First-principles data

BaSrO2 (Cmmm, No. 65) was studied in AM05 (remark: doubtful: the cell and its end members may not have kept one structure), where its formation energy referenced to the P42/mnm phases of BaO and SrO equals 5.997 meV atom⁻¹.
BaSr3O4 (Amm2, No. 38) was studied in HSE06 (remark: doubtful: the cell and its end members may not have kept one structure), where its formation energy referenced to the P42/mnm phases of BaO and SrO equals 7.830 meV atom⁻¹.